DFT-r2SCAN gives Be₃Hf₂O₇ in P-42₁m, #113 a density of 7.58 g/cm³, an energy above competing phases of 128 meV/atom and a cohesive energy of 6.93 eV/atom.

DFT-r2SCAN predicts that SrBe₉O₁₀ in P3, #143 has a density of 3.07 g/cm³ and a cohesive energy of 6.07 eV/atom.

r²SCAN+U gives Li₃CrF₆ in P-31m, #162 a density of 2.74 g/cm³ and an energy above competing phases of 92 meV/atom.

DFT-r2SCAN gives rock-salt LaSb in Fm-3m a density of 6.12 g/cm³, an energy above competing phases of -291 meV/atom, a cohesive energy of 4.77 eV/atom and a states at Fermi level of 0.06 per eV per atom. As measured, it has a cohesive energy of 913 kJ/mol (heats of formation).

r²SCAN+rVV10 gives Nd₂Mg₃Te₅ in P3m1, #156 a density of 5.04 g/cm³ and a states at Fermi level of 0.228 per eV per atom.

DFT-PBE gives ReIr3 in Pm-3m a density of 21.79 g/cm³, an energy above competing phases of 46 meV/atom, a cohesive energy of 7.56 eV/atom and a states at Fermi level of 1.00 per eV per atom.

r²SCAN+rVV10 predicts that NbNBr in R-3m, #166 has a density of 5.93 g/cm³, an energy above competing phases of 24 meV/atom, a cohesive energy of 5.53 eV/atom and a states at Fermi level of 0.28 per eV per atom.

r²SCAN+U predicts that Mn₃MoO₆ in R-3m, #166 has a density of 3.75 g/cm³ and an energy above competing phases of 259 meV/atom.

DFT-r2SCAN gives LaYCo₄ in R3m, #160 a density of 7.93 g/cm³, an energy above competing phases of 130 meV/atom, a cohesive energy of 4.46 eV/atom and a states at Fermi level of 0.76 per eV per atom.

r²SCAN+rVV10 predicts that Ni₂PdI₆ in P-31m, #162 has a density of 6.13 g/cm³, an energy above competing phases of 32 meV/atom and a cohesive energy of 2.84 eV/atom.

r²SCAN+rVV10 predicts that CsNbMo₂S₆ in Pmm2, #25 has a density of 4.18 g/cm³, an energy above competing phases of 34 meV/atom and a cohesive energy of 5.03 eV/atom.

DFT-r2SCAN gives Hf₆Ti₇B₁₆ in Imm2, #44 a density of 8.31 g/cm³, an energy above competing phases of 18 meV/atom, a cohesive energy of 6.77 eV/atom and a states at Fermi level of 0.32 per eV per atom.

DFT-r2SCAN predicts that Li₂BaF₄ in P2, #3 has a density of 4.60 g/cm³ and a cohesive energy of 4.81 eV/atom.

r²SCAN+rVV10 predicts that CoMn2O4 in I41/amd has a density of 5.24 g/cm³, an energy above competing phases of -2 meV/atom, a cohesive energy of 5.22 eV/atom and a states at Fermi level of 0.09 per eV per atom.

DFT-r2SCAN predicts that Tl₃Fe₅O₉ in C2, #5 has a density of 7.36 g/cm³ and a cohesive energy of 4.62 eV/atom.

r²SCAN+rVV10 gives TlAlCr₂O₈ in C2/m, #12 a density of 4.45 g/cm³, an energy above competing phases of -29 meV/atom and a cohesive energy of 5.10 eV/atom.

r²SCAN+U gives SrLa₃Fe₄O₁₂ in Pm, #6 a density of 6.36 g/cm³, an energy above competing phases of 11 meV/atom and a states at Fermi level of 0.12 per eV per atom.

DFT-r2SCAN predicts that Mg₂Ga₂O₅ in C2/m, #12 has a density of 4.92 g/cm³, an energy above competing phases of 41 meV/atom and a cohesive energy of 5.06 eV/atom.

DFT-r2SCAN predicts that Na₁₃Ca₂U₂P₃ in R-3m, #166 has a density of 2.22 g/cm³, an energy above competing phases of 39 meV/atom, a cohesive energy of 2.37 eV/atom and a states at Fermi level of 0.46 per eV per atom.

r²SCAN+D4 gives UTi2 in R3m a density of 10.06 g/cm³, an energy above competing phases of 166 meV/atom and a states at Fermi level of 1.07 per eV per atom.

DFT-r2SCAN predicts that GaCrF₆ in R-3, #148 has a density of 4.22 g/cm³, an energy above competing phases of 2 meV/atom and a cohesive energy of 4.45 eV/atom.

DFT-PBE gives Zr₃V₅N₄ in Pmm2, #25 (no spin) a density of 6.57 g/cm³, a cohesive energy of 6.61 eV/atom and a states at Fermi level of 0.57 per eV per atom.

DFT-r2SCAN predicts that Rb₂MgHgF₆ in Fm-3m, #225 has a density of 5.39 g/cm³, an energy above competing phases of -5 meV/atom and a cohesive energy of 3.76 eV/atom.

DFT-r2SCAN predicts that Th₃Mn₂Co₂Si₄ in Immm, #71 has a density of 8.43 g/cm³, an energy above competing phases of 8 meV/atom, a cohesive energy of 5.41 eV/atom and a states at Fermi level of 0.65 per eV per atom.

DFT-PBE predicts that Y₅Sc₂B₁₃ in Pm, #6 has a density of 4.60 g/cm³, an energy above competing phases of 90 meV/atom, a cohesive energy of 6.07 eV/atom and a states at Fermi level of 0.41 per eV per atom.

r²SCAN+rVV10 gives NiRuTaTe₂ in P1, #1 a density of 9.72 g/cm³, an energy above competing phases of 47 meV/atom, a cohesive energy of 5.35 eV/atom and a states at Fermi level of 0.48 per eV per atom.

DFT-PBE gives A15 Nb₃Si in Pm-3n, #223 a density of 7.63 g/cm³, an energy above competing phases of 88 meV/atom, a cohesive energy of 6.75 eV/atom and a states at Fermi level of 1.45 per eV per atom. In the lab, Nb3Si (Ti3P type, P42/n) shows a density of 7.52 g/cm³ (from lattice parameters).

DFT-r2SCAN gives LaInGa in P6₃/mmc, #194 a density of 6.67 g/cm³, an energy above competing phases of 43 meV/atom, a cohesive energy of 3.76 eV/atom and a states at Fermi level of 0.45 per eV per atom.

r²SCAN+rVV10 gives NaNi₂P₂ in I4/mmm, #139 a density of 5.01 g/cm³, a cohesive energy of 4.19 eV/atom and a states at Fermi level of 0.50 per eV per atom.

DFT-PBE predicts that Ca₂CuSi₃ in Fmmm, #69 has a density of 3.09 g/cm³, an energy above competing phases of -62 meV/atom, a cohesive energy of 4.01 eV/atom and a states at Fermi level of 0.16 per eV per atom.

r²SCAN+U predicts that FeWO4 in P-1 has a density of 6.68 g/cm³ and an energy above competing phases of 65 meV/atom. In the lab, FeWO4 (ferberite (wolframite type), P2/c) shows a density of 7.52 g/cm³ (298 K, X-ray density, X-ray diffraction).

r²SCAN+U predicts that VOF in Pmn2₁, #31 has a density of 4.33 g/cm³ and an energy above competing phases of 8 meV/atom. In the lab, VOF (rutile, P42/mnm) shows a density of 4.41 g/cm³ (X-ray density, X-ray cell).